[GGA-PBEsol] Ca₅Ag₄Zn (P4/mmm, no. 123), (110) facet, 10.3 Å thick: workfunction = 2.9 eV
[r2SCAN+SOC] Sn6AsTe3S2 (C2/m), (010) surface, 6.4 Å film: workfunction = 4.5 eV
[AM05] Sr₃Mg₂ (P4/mmm, no. 123), (110) facet, 11.8 Å thick: workfunction = 1.6 eV
[optB86b-vdW] YB₂C (Pbam, no. 55), (010) facet, 3.4 Å thick: workfunction = 3.0 eV
[r2SCAN+D3(BJ)+SOC] SrPtGe (P213), (001) surface, 13.2 Å film: workfunction = 3.3 eV
[r²SCAN] titanium aluminide (TiAl) (Pmma, no. 51), (010) facet, 17.4 Å thick: workfunction = 4.0 eV
[GGA-PBEsol] Ti6CSb2 (Fm-3m), (111) surface, 4.8 Å film: workfunction = 4.1 eV
[GGA-PBEsol] In₂V₂O₇ (C2/m, no. 12), (110) facet, 5.1 Å thick: workfunction = 5.3 eV
[r2SCAN+SOC] HfTa₄Nb₅ (P4/mmm, no. 123), (101) facet, 12.9 Å thick: workfunction = 3.7 eV
[GGA-PBEsol] SrPtGe3 (I4mm), (100) surface, 4.5 Å film: workfunction = 4.1 eV
[HSE] RhAg₂Zn₅ (I4/mmm, no. 139), (100) facet, 7.8 Å thick: workfunction = 4.3 eV
[HSE] orthorhombic dichromium boride, (010) facet, 7.3 Å thick: workfunction = 3.9 eV; vs experimental value: Cr2B (Fddd): work function 2.46 eV (extrapolated to 0 K from linear high-temperature dependence)
[vdW-DF-cx] PdAgS₄ (P2/c, no. 13), (010) facet, 11.6 Å thick: workfunction = 5.2 eV
[TM] Mg₂AuAg (Fm-3m, no. 225), (110) facet, 13.9 Å thick: workfunction = 4.1 eV
[HSE12s] NbPt₂Pd₆ (C2/m, no. 12), (001) facet, 11.8 Å thick: workfunction = 5.0 eV
[r²SCAN] Hf₂WIrO₈ (Cmm2, no. 35), (100) facet, 10.2 Å thick: workfunction = 5.3 eV
[r²SCAN] Au₄Cu₅Zn (C2/m, no. 12), (010) facet, 7.7 Å thick: workfunction = 4.7 eV
[r²SCAN] RhSn2, (101) film, about 11 Å thick: workfunction = 4.4 eV
[r2SCAN+SOC] LaAgZn₂ (Fm-3m, no. 225), (110) facet, 7.2 Å thick: workfunction = 3.3 eV
[r2SCAN+SOC] Ta₄SnC₂P (P-6m2, no. 187), (11-20) facet, 4.9 Å thick: workfunction = 3.9 eV
[vdW-DF2] HfTaCN (R-3m, no. 166), (11-20) facet, 7.9 Å thick: workfunction = 4.3 eV
[DFT-LDA] aluminum (Al), (001) facet, 6.0 Å thick: workfunction = 4.5 eV; vs experimental value: work function 4.41 eV (fcc, (001) face)
[DFT-LDA] L12 MnPt₃ (Pm-3m, no. 221), (311) facet, 5.8 Å thick: workfunction = 5.2 eV
[HSE] SrCaAg (C2/m, no. 12), (110) facet, 12.1 Å thick: workfunction = 2.5 eV
[PBEsol+SOC] MgZnBi, antimony atom occupying a bismuth lattice site in a sheet, site fraction 1/8 (remark: doubtful): workfunction = 4.1 eV
[HSE] LaScZn₂ (P4/mmm, no. 123), (110) facet, 4.9 Å thick: workfunction = 3.2 eV
[mBEEF] Sr2Ag2In (C2/c), (010) surface, 6.1 Å film: workfunction = 2.9 eV
[GGA-PBEsol] Cr₂GaN (R3m, no. 160), (11-20) facet, 5.7 Å thick: workfunction = 4.3 eV
[EV93] NbNi₂Al₅ (I4/mmm, no. 139), (100) facet, 3.9 Å thick: workfunction = 4.0 eV
[HSE] Ag₂Cu₃, (101)-oriented film, approximately 8 Å thick, with Ti on the outermost Ag sites (remark: doubtful): workfunction = 4.2 eV
[HSE] Y₄PdCu₂Zn (R-3m, no. 166), (11-20) facet, 12.2 Å thick: workfunction = 3.3 eV
[HSE] Zr₃C (R-3m, no. 166), (11-20) facet, 6.5 Å thick: workfunction = 3.0 eV